Calculated properties

When a surface W atom (bonded to H and 10 W, and to Si of the adsorbate; 0.1 Å above the adsorbate-free surface's top heavy atom; one of 6 alike) beside intact adsorbed trisilylamine on clean W(110) (coverage 0.88 per nm²) is calculated with RPBE ΔSCF on r²SCAN+rVV10 geometries (remark: its lab check passed, but had no case like this; partly dissociated, with a bond stretched by over 18%; at best metastable, as a reacted form is lower), the W 4f7/2 core-level binding energy (CLBE, Fermi-level reference, aligned to one measured peak) is 31.12 eV and the W 4f7/2 chemical shift referenced to the substrate's own W 4f7/2 line is -0.27 eV.